Simulation summary

crystal & symmetry & case & method & remark & vertical emission energy if radiative (electron capture at charge +2) [eV] & vertical photoionization energy (electron release from charge +1) [eV] \\
\hline
monoclinic HfO2 & P21/c & vacancy of O next to interstitial H, on the O site with 3 Hf neighbours at a mean 2.08 Å, net spin 1 μB at charge +2 and 0 μB at charge +1, in a metastable form at charge +1 & DD-r2SCAN & one charge is never the lowest (negative U); the pair isn't bound at some charges; such values missed their lab check & 1.05 & 3.18 \\